1. shandite-type Rh3Sn2S2: r²SCAN+rVV10 (remark: the magnetic order is undecided) magnetization M 0.1 μB per atom
2. α-zirconium(IV) molybdate: r²SCAN+rVV10 density 4.05 g/cc, ΔE vs. competing phases 29 meV per atom, cohesive energy of the solid 6.24 eV per atom [measured: ZrMo2O8 (phase not stated): density = 3.9 g/cm³]